Calculated properties

Si–Si bond scission by HF2⁻ in water for the silicon model cluster SiH2(SiH3)–SiH3, 2 additional explicit water molecules, 1 M etchant, associative mechanism | PBE0-D3(BJ)/SMD//B3LYP-D4 (remark: this method missed its lab check; in ωB97M-V/SMD it lies below a neighboring minimum, so is no barrier from that side) | Gibbs free energy ΔG at 25 °C of the second transition state, in which the Si–Si bond breaks, referenced to infinitely separated reactants: 98.9 kJ/mol
P on Si's site with added H near the interface of nitrided SiO2 on the polar faces of 4H-SiC, 5.8 Å into the 4H-SiC from interface 1, the Si face, (0001), of 4H-SiC against nitrided SiO2 | DFT-r2SCAN (remark: one site in one model; the passivant doesn't stay bonded at the defect; not checked against measurements) | binding energy (positive if bound) relative to interstitial H 4.9 Å into the 4H-SiC, Fermi level at the VBM of 4H-SiC: -0.37 eV
reactant-side complex in the gas-phase protolytic ligand exchange HfF4 + CH3CH(CH3)OH → Hf(CH3CH(CH3)O)F3 + HF, 2S+1 = 1 | ωB97X-D3(BJ) | entropy with respect to the infinitely separated reactants (298 K, 1 bar): -156.6 J/(mol K) | total Hirshfeld charge of the reactant 1 fragment: -0.27 e
Ruddlesden-Popper Sr5Ti4O13 supercell (2 f.u.) containing 1 La and 1 Na on the Sr sublattice, lowest-energy ordering found, relaxed to zero stress, SG P1, in-plane axes of the ideal Ruddlesden-Popper cell labeled a ≤ b | PBEsol on r2SCAN+rVV10 geometries (remark: not checked against measurements) | mean Born effective charge Z*_aa of Na: 1.11 e | site-averaged b-axis Born effective charge of sodium: 1.11 e | average Born effective charge of Na along the c axis: 1.42 e | mean Born effective charge Z*_aa of Ti: 6.88 e | site-averaged b-axis Born effective charge of titanium: 6.88 e | average Born effective charge of Ti along the c axis: 5.70 e
fifth transition state in the aqueous cleavage of the Ge-N bond of GeF3-NHGe(OH)3 (a cluster model of the oxidised surface of a nitride of Ge) by water, 3 further explicit waters, in pure water, associative path; at this point: Ge-N breaks | B3LYP-D4/C-PCM | r(Ge–N_leaving): 3.336 Å | modulus of the imaginary frequency ω_i: 56 1/cm
inward diffusion of H at the Si-terminated C49-TiSi2(021) surface, axes a < c < b, the most weakly bound atom of an adsorbed layer of 9.8 H atoms/nm² (8 per cell), with the others left on the surface, from its most stable site on the surface to that up to 2.37 Å deep, no tunneling | rev-vdW-DF2 + harmonic transition-state theory (remark: not checked against measurements; the real surface would probably be partly covered by its own adatoms) | lg(k/s⁻¹) at 200 °C: 1.6 | lg(k/s⁻¹) at 300 °C: 3.6 | lg(k/s⁻¹) at 400 °C: 5.0
HfCp(NMe2)3 on bare Al(111), non-dissociative adsorption, θ = 0.91 nm⁻² | r2SCAN+rVV10 (remark: some Bader basins are ill defined) | Q_Bader(adsorbate), net: -0.21 e
Nb7B4C4 in Immm, no. 71, r2SCAN-optimized geometry with lattice parameters a < b < c | r2SCAN with spin–orbit coupling | G/A (ballistic) across (001): 0.154 ×10¹⁵ S/m² | G/A (ballistic) across (100): 0.471 ×10¹⁵ S/m² | G/A (ballistic) across (010): 0.415 ×10¹⁵ S/m² | G/A (ballistic) across (110): 0.426 ×10¹⁵ S/m² | G/A (ballistic) across (101): 0.469 ×10¹⁵ S/m² | G/A (ballistic) across (011): 0.414 ×10¹⁵ S/m²
hydroxylated m-ZrO2(-111) slab with 4.5 bridge-bonded OH per nm² of surface, C atom (bonded to H, N and C, and to Zr of the surface) of intact adsorbed pyrrole, areal coverage of 0.75 per square nanometer | r2SCAN on r2SCAN+rVV10 geometries | ground-state partial charge on C from Bader analysis: 0.23 e | final-state Bader charge of C, including the core-hole charge: -0.82 e | adsorbate's uptake of Bader electrons in response to core ionisation (overstates the charge transfer): 0.12
α-Al2O3 in R-3c, Co on Al's site, net spin 1 μB at charge +1 and 0 μB at charge 0 | DFT-r2SCAN (remark: such energies were too low in their lab check) | vertical optical emission energy, conduction band to defect, charge +1 before capture: 5.46 eV | vertical photoionization energy for electron emission from charge state 0: 7.14 eV | vertical absorption energy for exciting a valence band electron to the defect at charge +1: 1.69 eV
carbon in Fd-3m, no. 227, lithium in an interstitial position (Li_i), 1 × 10²⁰ cm⁻³ neutral defects, each with 1 unpaired spin | PBEsol (partly with r2SCAN force constants) + T-matrix and Boltzmann transport (remark: the same calculation in r2SCAN missed its lab check; leaves out scattering by the defect's spin or reorientation; from a small supercell, whose images affect the defect strongly) | average phonon-defect scattering rate at 4 THz due to force-constant changes only: 0.16 ns⁻¹ | average phonon-defect scattering rate at 6 THz due to force-constant changes only: 0.88 ns⁻¹ | average phonon-defect scattering rate at 8 THz due to force-constant changes only: 3.3 ns⁻¹ | average phonon-defect scattering rate at 12 THz due to force-constant changes only: 26 ns⁻¹ | average phonon-defect scattering rate at 16 THz due to force-constant changes only: 81 ns⁻¹ | average phonon-defect scattering rate at 24 THz due to force-constant changes only: 84 ns⁻¹
4H-SiC in P63mc, Re on Si's site, in its lowest form at each charge | DD-r2SCAN (remark: not checked against measurements) | lowest principal value of the force dipole tensor at defect charge q = +1, Fermi level at the top of the valence band (positive when it dilates the crystal): 4.1 eV | middle of the three eigenvalues of the elastic dipole P, charge state q = +1, Fermi level pinned at the VBM, P > 0 for expansion: 11.3 eV | largest eigenvalue of the defect force-dipole tensor at charge +1, with the Fermi level at the valence band edge (positive when the defect expands the lattice): 11.3 eV
tungsten semicarbide in P-31m, no. 162, oxygen in an interstitial position (O_i), in equilibrium with O2 at 1 bar, compound phases excluded | r2SCAN+rVV10 on rescaled r2SCAN geometries (remark: not checked against measurements; beyond the dilute limit, so only a formal value) | common logarithm of the equilibrium O-to-host atom ratio in solid solution at 100 °C: 2.6 | common logarithm of the equilibrium O-to-host atom ratio in solid solution at 400 °C: -0.8
aluminum nitride, yttrium at the aluminum position next to an aluminum vacancy defect (YAl–VAl), q = -3 | DFT-r2SCAN | N QTAIM charge (single atom, 1.9 Å from the defect centre, lower-valued of 2 site types there): -2.31 e | N QTAIM charge (single atom, 1.9 Å from the defect centre, higher-valued of 2 site types there): -2.23 e | avg. Bader charge (2 Al sites, 2.8 Å from defect center): 2.39 e | avg. Bader charge (2 N sites, 2.8 Å from defect center): -2.29 e | Bader effective charge of an individual Al atom at a distance of 2.9 Å from the defect center: 2.39 e | Bader effective charge of an individual N atom at a distance of 2.9 Å from the defect center: -2.33 e
bixbyite indium(III) oxide, carbon at the oxygen position (CO), μ_tot(q = +3) = 1 μB, μ_tot(q = +2) = 0 μB | DD-r2SCAN (remark: it has rearranged away from the named sites; a lower state was found; one charge is never the lowest (negative U); the host also self-traps holes; from an extrapolated curve; such barriers missed their lab check, and real ones can be far lower) | nonradiative hole capture barrier in the Marcus approximation, charge state +2 before capture: 0.24 eV
adsorbate-free Rh(111), surface Rh atom (bonded to 9 Rh, and to O of the adsorbate; 0.1 Å above the adsorbate-free surface's top heavy atom) beside intact adsorbed tBuOH, areal coverage of 1.01 per square nanometer | r2SCAN ΔSCF on r2SCAN+rVV10 geometries (remark: its lab check passed, but had no case like this) | Rh 3d5/2 core-level binding energy relative to E_F (calibrated against one experimental peak): 307.00 eV | Rh 3d5/2 binding energy shift relative to the substrate peak: -0.22 eV | ΔBE_initial(Rh 3d5/2) vs. substrate peak: -0.28 eV | relaxation contribution to the Rh 3d5/2 chemical shift with respect to the substrate peak: 0.06 eV